Simulation summary

r²SCAN gives triclinic Ga2Si4O11 (P1, No. 1) (remark: without LO-TO splitting) a highest Γ-point phonon frequency of 1199 1/cm.
r²SCAN+rVV10 predicts that cubic Na2CuSbSe3 (P2_13, No. 198) has a density of 4.46 g/cm^3 and a cohesive energy per atom of 3.16 eV atom⁻¹.
PBEsol, from the optical spectrum gives tetragonal CaSn (P4/mmm, No. 123) (wavelength: 555, thickness: 10) a free-carrier plasma energy of 5.99 eV.
r²SCAN gives cubic V3P (Pm-3n, No. 223) a magnetic moment of 0.00 μB per atom.